DFT results

Crystal	Space group	System	Method	Remark	ΔE relative to the P-3m1 ordered structure (12% unlike pairs) [meV atom⁻¹]
TiNbC	P3m1, #156	ordered, space group P3m1, 25% unlike pairs	HISS	doubtful: it includes the strain energy of another functional's geometry	12.13